Computed values

We ran PBEsol on a single Al adatom at a densely packed step edge of Rh(100) and found that its distance to the nearest Rh atom (at the step's foot) is 2.46 Å, its Bader charge (at the step's foot) is 1.43 e and its magnitude of its Hirshfeld spin moment (at the step's foot) is 0.00 μB.